Formula & Space group & System & Functional & Remark & Result \\
\hline
CoB & Pnma, orthorhombic & - & r²SCAN+rVV10//rev-vdW-DF2 & not checked against measurements & harmonic enthalpy of formation at 298 K -0.322 eV/atom \\
slab model of the orthorhombic Pca21 Hf$_{0.5}$Zr$_{0.5}$O$_{2}$ (101) surface (free-standing, 8 cation layers) & - & spontaneous polarization along c, Hf and Zr on alternating atomic planes, substitutional NH on O sites at 1 per 37 Å² of each surface & PBEsol on r²SCAN+rVV10 geometries & not checked against measurements; sensitive to the arrangement of H & vacuum level at the polarization's positive face minus that at its negative face -1.50 eV \\
Mo (110), bare & - & tetrakis(dimethylamido)hafnium adsorbed on a full inhibitor layer of butylphosphonic acid (bound by BuPO3H2 → PC4H10O3* + ½ H2; 5.9 per nm²), less one molecule per cell,, in-plane cell area 1.54 nm² & r²SCAN+rVV10 & the reference layer relaxed to a lower form & shortest distance from the molecule's H to an inhibitor's H 2.23 Å; height of the precursor's Hf above the undisturbed layer's top heavy atom 3.2 Å; net Bader charge of the adsorbed molecule 0.01 e \\
monoclinic HfO$_{2}$ & P2$_{1}$/c, monoclinic & substitutional scandium on the hafnium site neighboring substitutional silicon on the hafnium site, charge -1, C1 symmetry, local vibrational mode: the 2nd highest of 2, mainly a stretch of O-Si & RPBE at r²SCAN's lattice & its lab check passed, but had no case like this; may lie within the host's longitudinal optical band & harmonic wavenumber 829 cm-1 \\
c-Si & - & boron–vacancy pair, total magnetization (μB): 0 for q = +1, 1 for q = 0 & HSE & such values missed their lab check & emission width at 0 K (electron capture at charge +1) 0.11 eV \\
W2C & P-31m & interstitial Al & r²SCAN & not checked against measurements & solution energy (against bulk Al) 4.75 eV \\
gas-phase reaction SnMe4 + H2S → SnMe3(SH) + CH4 & - & - & transition-state theory on r²SCAN-D4//PBE0-D3(BJ) & not checked against measurements; the barrier from the reactants' complex may be much higher & log10 of the rate per molecule in s⁻¹ under 100 Pa of the co-reactant (200 °C) -10.6; log10 of the rate per molecule in s⁻¹ under 100 Pa of the co-reactant (300 °C) -8.1; log10 of the rate per molecule in s⁻¹ under 100 Pa of the co-reactant (400 °C) -6.3 \\
anatase TiO$_{2}$(101) fluorinated to 10.3 F per nm² & - & reaction Ti* + 4 F* + 2 Hacac(g) → Ti vacancy + TiF2(acac)2(g) + 2 HF(g) at a top Ti atom (originally bonded to 4 O and 2 F), 1.16 nm² slab cell & RPBE//r²SCAN+rVV10 & r2SCAN+rVV10 missed its lab check on which materials etch & overall reaction energy per atom removed 1.88 eV \\
amorphous-phase InGaZnO$_{4}$ & - & In atom (bonded to 5 O and 1 H; to 6 O without the defect; 2.28 Å from the defect) at an O vacancy holding one H (charge +1; as H on metal; the missing O was bonded to 1 In, 2 Ga and 1 Zn; nearest metals Ga at 1.8 Å, Zn at 2.1 Å, In at 2.3 Å, Ga at 2.3 Å and Ga at 3.4 Å) & r²SCAN & such values missed their lab check, which had only other elements; a learned potential made the glass; the sign means little, as η is near 1 & quadrupole coupling C_Q of ¹¹⁵In 250 MHz; field-gradient asymmetry η 0.94 \\
4H-SiC & - & substitutional magnesium on the silicon site neighboring an interstitial oxygen atom, 4H polytype, charge -2, C1 symmetry, local vibrational mode: the highest of 2 found about its light atoms, mainly a stretch of C-O & RPBE at r²SCAN's lattice & - & harmonic wavenumber 1206 cm-1 \\
extra H atom at an interstitial site near the amorphous HfO$_{2}$/amorphous In$_{3}$GaZn$_{2}$O$_{8}$ interface & - & 6.2 Å from interface 2 in a-HfO$_{2}$, bonded to 1 O for q = +1 and to 3 Hf for q = -1 & HISS & one site in one model; a metastable level in HSE06; the H stays a proton, with its electrons on the stack's own atoms; a charge may be bound only by the small cell; the same calculation in HSE06 missed its lab check & transition level above valence band of amorphous In3GaZn2O8 (0/-1) 2.35 eV \\
non-crystalline In–Ga–Zn oxide with [In]:[Ga]:[Zn] = 5:1:6 & - & Zn atom (bonded to 4 O; 2.33 Å from the defect) at interstitial H (charge -1; as a hydroxyl; nearest metals Zn at 2.3 Å, In at 2.6 Å, In at 2.8 Å, Zn at 2.9 Å and In at 2.9 Å) & LAK on r²SCAN geometries & such values missed their lab check; a learned potential made the glass; it may ionize in a larger cell; metals trap two of the electrons, and in HSE06 such forms are almost never as stable as charge +1 & quadrupole coupling C_Q of ⁶⁷Zn -16.9 MHz \\
gas-phase dissociative electron attachment e⁻ + MoCpCl(CO)3 → MoCl(CO)3 + Cp⁻ & - & - & r²SCAN-D4//ωB97X-D3(BJ) & not checked against measurements & thermochemical threshold energy at 0 K 1.43 eV \\
elementary step CCHCHCHCCHCHC* → CHCHCHC* + CCHCHC* on Rh(111) at an N precoverage of 4.0 nm⁻² & - & slab cell with a surface area of 1.01 nm² & optB88-vdW//rev-vdW-DF2 & the same calculation in rev-vdW-DF2 missed its lab check on clean surfaces' barriers; the layer rearranges into a higher form than its reference, and a lower one may exist & activation barrier from the adsorbed reactant 1.38 eV; reverse activation barrier from the separately adsorbed products 0.86 eV; energy of the transition state less that on the clean surface, both relative to the gas 1.00 eV \\
single S atom on a pristine freestanding 1H-WS$_{2}$ monolayer & - & - & HSE06-D3(BJ) on r²SCAN+rVV10 geometries & r2SCAN+rVV10 missed the one such barrier measured; bonds of the sheet break open; the guest pulls one of the sheet's atoms from its place; the atom probably desorbs more easily than it passes; changing places with one of the sheet's atoms may be far easier; changing places with one of the sheet's atoms is probably far easier; partly strain, at r2SCAN+rVV10's lattice constant & barrier to pass through the sheet from where it lands 6.03 eV \\
F solute atom at the Σ3 (112) symmetric tilt grain boundary about [1$\bar{1}$0] in fcc Cu & - & one Cu atom replaced by solute per 0.63 nm² of GB, 2.5 Å from the boundary plane & r²SCAN & this method missed its lab check & segregation energy from a substitutional site in bulk Cu (negative if bound) -0.37 eV \\
O solute atom at a CSL interface of Rh(111) and Ti(0001) & - & 1 solute per 1.00 nm², 16:13 surface unit cell match, twist angle 13.9°, Ti strain 1.6% and 1.6% & RPBE & the same calculation in r2SCAN missed its lab check; an idealized interface, with no sites tried inside the Ti; a lower structure may exist; the conductor would break within itself first & Rice-Wang change in the work of separation per solute atom (negative if embrittling) (solute on the Rh fracture surface) 2.21 eV \\
aqueous hydrolysis of the silicon model compound Si(SiH$_{3}$)$_{2}$(OH)-SiH$_{3}$ at the Si-Si bond & - & alternative associative route rather than the lowest found, in neat water with 4 additional explicit waters & LC-ωPBE-D3(BJ)/SMD//B3LYP-D4 & this method missed its lab check & Gibbs energy barrier at 25 °C (largest rise from the reactants or any minimum reached first) 117.8 kJ/mol \\
gas-phase dissociative ionization e⁻ + Mo(NtBu)2(OH)2 → Mo(NtBu)2(OH)⁺ + OH + 2 e⁻ & - & - & B2GP-PLYP-D3(BJ)//ωB97X-D3(BJ) & not checked against measurements & thermochemical threshold energy at 0 K 11.20 eV \\
B at the Rh(111)/TiN(111) coincidence interface with Ti-terminated TiN & - & solute coverage 1 atom per 1.00 nm², 16:13 coincidence cell, 13.9° rotation, TiN strained -0.4% and -0.4% & RPBE & not checked against measurements; an idealized interface, with no sites tried inside the TiN & segregation energy from an interstitial site in bulk Rh (negative if bound) (most stable site) -0.29 eV \\
Ru (0001), bare & - & reaction EtOH → OEt* + H* (by O-H scission; EtOH = ethanol), supercell area 1.01 nm², p$_{gas}$ = 10 Pa & transition-state theory on optB88-vdW//r²SCAN+rVV10 & r2SCAN+rVV10 missed its lab check on sticking probabilities; assumes that the H is carried off; with estimated vibrations & log10 of the net rate per site in s⁻¹, ignoring competing reactions (150 °C) 3.6; log10 of the net rate per site in s⁻¹, ignoring competing reactions (250 °C) 3.0; log10 of the net rate per site in s⁻¹, ignoring competing reactions (350 °C) 2.7; log10 of the net rate per site in s⁻¹, ignoring competing reactions (450 °C) 2.5 \\
vitreous Al$_{2}$O$_{3}$ & - & reaction Al-O + CH3OH → Al-OCH3 + H-O of one molecule with one Al-O bond, at one 2.08 Å bond picked for a low transition state, with the attacked Al bonded to 5 O, and the leaving O to 3 Al at angles of 88° and 125° to the bond, before the molecule comes & r²SCAN+rVV10 & a learned potential made the glass & Bader charge of the attacked Al 2.51 e; Bader charge of the leaving O -1.67 e \\
a-SiO$_{2}$ in the dried state (surface concentration of free OH: 1.4/nm²) with Si sites that are strained and exposed & - & MoOCl4 adsorbed, in-plane cell area 1.45 nm² & transition-state theory on r²SCAN+rVV10 & not checked against measurements; one patch of a glass that a learned potential made; the slab has a lower form & Arrhenius activation energy of molecular desorption (250 °C) 0.77 eV; log10 of the prefactor of molecular desorption in s⁻¹ (250 °C) 17.5; log10 of the rate constant of molecular desorption in s⁻¹ (150 °C) 8.3; log10 of the rate constant of molecular desorption in s⁻¹ (250 °C) 10.0; log10 of the rate constant of molecular desorption in s⁻¹ (350 °C) 11.2; log10 of the rate constant of molecular desorption in s⁻¹ (450 °C) 12.0 \\
MoSi$_{2}$ & I4/mmm, tetragonal & sodium diffusion via vacancies, occupying the Si lattice site, associated with a missing Si atom & RPBE on r²SCAN geometries & the same calculation in r2SCAN missed its lab check; may not be converged with the cell's size & activation energy of diffusion at a fixed vacancy concentration 0.96 eV \\
non-crystalline In-Ga oxide of metal composition In:Ga = 1:1 & - & O atom (bonded to 2 In and 1 Ga; 2.34 Å from the defect) at interstitial H (charge -1; as H on metal; nearest metals In at 1.8 Å, Ga at 2.1 Å, In at 2.3 Å, Ga at 3.3 Å and In at 3.4 Å) & LAK on r²SCAN geometries & such values missed their lab check; a learned potential made the glass; usually not the lowest form at this charge & quadrupole coupling C_Q of ¹⁷O 5.13 MHz \\
gaseous WCl5(NHMe) & - & name: pentachloro(methylamido)tungsten & PBE0-D3(BJ)//ωB97X-D3(BJ) & not checked against measurements & vertical ionization energy 9.71 eV; vertical electron affinity 3.39 eV; adiabatic electron affinity 3.63 eV; anion vertical detachment energy 3.79 eV \\
the gas-phase dissociation Se(SiMe3)⁻ → Se⁻ + SiMe3 & - & - & ωB97M-V//ωB97X-D3(BJ) & not checked against measurements & dissociation energy at 0 K 3.91 eV \\
Si$_{3}$Ge in the P-4m2 structure with 6.25% substitution of Ge by P (dopant density 7.5×10²⁰ cm⁻³) & - & ordered alloy supercell, periodic charge-neutral doping, pristine r2SCAN lattice constants, SOC not included & HSE06 on r²SCAN geometries & not checked against measurements & number of free electrons per dopant 1; calculated band gap of the undoped host 0.908 eV \\
h-BN-like AlN with 16.7% Lu substitution on the cation sublattice, layers constrained to be planar & - & fully relaxed, single Al$_{40}$Lu$_{8}$N$_{48}$ SQS & GGA-PBEsol & not checked against measurements & lattice constant a 3.394 Å; lattice constant c 4.301 Å \\
CH$_{3}$C(O)O* → CH$_{2}$C(O)O* + H* on Ni(111) & - & - & harmonic transition-state theory on rev-vdW-DF2 & this method missed its lab check on barriers & log10 of the forward rate constant in s⁻¹ (200 °C) 0.8; log10 of the forward rate constant in s⁻¹ (300 °C) 2.8; log10 of the forward rate constant in s⁻¹ (400 °C) 4.2; log10 of the backward rate constant in s⁻¹ (300 °C, per site at unit coverages) 8.0 \\
H at the Σ9 (114)[1-10] symmetric tilt grain boundary in bcc W & - & most stable site, one solute atom per 0.85 nm² & r²SCAN & - & shortest H-W distance from the solute 1.96 Å; Bader charge of the H solute -0.44 e; Voronoi volume of the H solute 10.8 Å³ \\
monoclinic ZrO$_{2}$ & P2$_{1}$/c, monoclinic & substitutional rhodium on the zirconium site, total magnetization (μB): 2 for q = +1, 1 for q = 0 & HISS + one-dimensional multiphonon theory with HSE06 coupling & the carrier changes its orbital on the way; the host also self-traps holes; such values missed their lab check badly, and real capture can be far faster & direct multiphonon capture cross-section at 300 K (hole capture at charge 0) 1.5e-15 cm² \\